Simulation summary

| Crystal | Space group | Functional | Remark | Result | measured |
|---|---|---|---|---|---|
| ZrSe3 (zirconium triselenide) | P2_1/m, monoclinic | LDA | - | calculated VBM–CBM gap 0.28 eV | optical gap 1.25 eV (ZrSe3 type) |
| ZrCu2Si2 | I4/mmm | PBEsol | - | product of resistivity and electron mean free path in the ab plane 25.45 10⁻¹⁶ Ω m²; c-axis resistivity scaling figure of merit (ρ_0λ) 25.52 10⁻¹⁶ Ω m²; ν_VRH 0.294; v_L (polycrystal) 6.318 km s⁻¹; shear sound speed (polycrystalline) 3.413 km s⁻¹; Debye temperature (elastic) 470.1 K | - |
| CoIr2Zr | C2/m, monoclinic | HSE06 | doubtful: the cells may be in different spin or electronic states, so their differences needn't come from the stated change | DOS near E_F (about ±0.4 eV) 0.499 states/eV per atom | - |
| CuRh2Nb | P4/mmm, tetragonal | PBEsol | - | elastic tensor component C13 206.2 GPa; elastic tensor component C33 354.0 GPa; elastic tensor component C44 133.5 GPa; ν_VRH 0.307; v_L (polycrystal) 6.000 km s⁻¹; shear sound speed (polycrystalline) 3.169 km s⁻¹ | - |